[GGA-PBEsol] B2 MgSc, -1% uniaxial strain along [110]: frequency of the lowest Γ-point optical mode (negative values denote imaginary frequencies) = 263.4 cm⁻¹
[SevenNet-l3i5 (machine-learned potential)] Mn2HfTiO6 (R3): frequency of the lowest Γ-point optical mode (negative values denote imaginary frequencies) = 129.9 cm⁻¹
[GGA-PBE] ZnHgSeTe (R3m), on the lattice of CdHgSeTe: frequency of the lowest Γ-point optical mode (negative values denote imaginary frequencies) = 31.82 cm⁻¹
[PET-OMat-S+D3(BJ) (machine-learned potential)] LaBiFe₂O₆ (R3): frequency of the lowest Γ-point optical mode (negative values denote imaginary frequencies) = 91.32 cm⁻¹
[GGA-PBE] AuAg₂In (P3m1): frequency of the lowest Γ-point optical mode (negative values denote imaginary frequencies) = 43.29 cm⁻¹
[MACE-MPA-0 (machine-learned potential)] Rb₄CoAuC₄ (P3̄m1): frequency of the lowest Γ-point optical mode (negative values denote imaginary frequencies) = 47.83 cm⁻¹
[r2SCAN meta-GGA] ordered Sn₀.₂Si₀.₈C (P3m1): frequency of the lowest Γ-point optical mode (negative values denote imaginary frequencies) = 105.9 cm⁻¹
[r2SCAN meta-GGA] YGaN2 (P3m1): frequency of the lowest Γ-point optical mode (negative values denote imaginary frequencies) = 126.5 cm⁻¹
[GGA-PBEsol] In5GaAs5Sb (P3m1): frequency of the lowest Γ-point optical mode (negative values denote imaginary frequencies) = 24.48 cm⁻¹
[GGA-PBEsol] LaSn3 (Pm-3m), on the lattice of LaPb3: frequency of the lowest Γ-point optical mode (negative values denote imaginary frequencies) = 40.42 cm⁻¹
[MACE-MPA-0 (machine-learned potential)] TiMnS4 (P21/c): frequency of the lowest Γ-point optical mode (negative values denote imaginary frequencies) = -63.20 cm⁻¹
[r2SCAN meta-GGA] Al₂Cu (P3̄m1): frequency of the lowest Γ-point optical mode (negative values denote imaginary frequencies) = 164.8 cm⁻¹
[GGA-PBE] NiSi₂ (Fm3̄m), -2% biaxial strain in the (111) plane: frequency of the lowest Γ-point optical mode (negative values denote imaginary frequencies) = 291.8 cm⁻¹
[GGA-PBEsol] ordered AlP₀.₅As₀.₅ (R3m), -0.5% biaxial strain in the (0001) plane: frequency of the lowest Γ-point optical mode (negative values denote imaginary frequencies) = 84.92 cm⁻¹, ε∞ (isotropic average) = 8.883
[optB88-vdW] Pb₃SnO (Pm3̄m): frequency of the lowest Γ-point optical mode (negative values denote imaginary frequencies) = 34.26 cm⁻¹
[MACE-MPA-0 (machine-learned potential)] GaIn₂Sb₂As (P3m1): frequency of the lowest Γ-point optical mode (negative values denote imaginary frequencies) = 34.03 cm⁻¹
[CHGNet 0.3.0 (machine-learned potential)] SiC (P6₃/mmc), -2% uniaxial strain along [11-20]: frequency of the lowest Γ-point optical mode (negative values denote imaginary frequencies) = 306.3 cm⁻¹
[GGA-PBE] WMo₂ (Fmmm), +1.5% biaxial strain in the (001) plane, other dimensions held: frequency of the lowest Γ-point optical mode (negative values denote imaginary frequencies) = 123.3 cm⁻¹
[GGA-PBE] ScGaO3 (R32): frequency of the lowest Γ-point optical mode (negative values denote imaginary frequencies) = 158.8 cm⁻¹, ε∞ (isotropic average) = 4.662, n_avg (long-wavelength limit, mean over directions) = 2.159, birefringence (ne − no) = -0.075
[PET-OMAD-S (machine-learned potential)] NaGe2 (P-3m1): frequency of the lowest Γ-point optical mode (negative values denote imaginary frequencies) = 120.8 cm⁻¹
[GGA-PBEsol] ScCdInO₄ (R3m), at 10 GPa: frequency of the lowest Γ-point optical mode (negative values denote imaginary frequencies) = 45.61 cm⁻¹, ε∞ (isotropic average) = 4.841, n_avg (long-wavelength limit, mean over directions) = 2.200
[rev-vdW-DF2] SiSH₂ (P4/mmm): frequency of the lowest Γ-point optical mode (negative values denote imaginary frequencies) = -111.9 cm⁻¹
[GGA-PBE] Cr2CN (P4/mmm) (remark: not the ground state): frequency of the lowest Γ-point optical mode (negative values denote imaginary frequencies) = 104.0 cm⁻¹
[PET-MAD-S 1.6 (machine-learned potential)] B2NP (P3m1), +1% biaxial strain in the (11-20) plane: frequency of the lowest Γ-point optical mode (negative values denote imaginary frequencies) = 302.4 cm⁻¹